The etch step (*O)SiF3 + HF(g) + NH3(g) → *OH + NH3(g) + SiF4(g) (HF breaking the last Si-O back bond, with NH3 as the proton's relay) on α-cristobalite SiO2(101) with 4.9 single silanols per nm² (1.63 nm² cell) was studied in HSE06-D3(BJ)//r²SCAN+rVV10 with a CCSD(T) cluster correction (remark: r2SCAN+rVV10 missed its lab check on barriers; a barrierless path may exist; a higher saddle may lie on the way; a lower path may exist; the saddle covers only a later part of the step; the saddle covers only part of the step), where its energy barrier for the reverse reaction, starting from an intermediate equals 0.47 eV.